Simulation summary

Compound & Space group & Case & Functional & Remark & Theoretical VBM–CBM gap [eV] \\
\hline
H$_{2}$Rb$_{2}$Te & C2/c & - & hybrid DFT (HSE06) & - & 3.9 \\
LiAgSe & Cmme & - & BLYP+D3(BJ) & doubtful: it relaxed to a cell whose proportions differ from the given one's by over 8% & 1.9 \\
MgSn$_{2}$ & P$\bar{6}$2m & - & hybrid DFT (HSE06) & - & 0.0 \\
In$_{4}$Pt & Pm$\bar{3}$m & cell parameters taken from CoIn$_{4}$ & hybrid DFT (HSE06) & - & 0.0 \\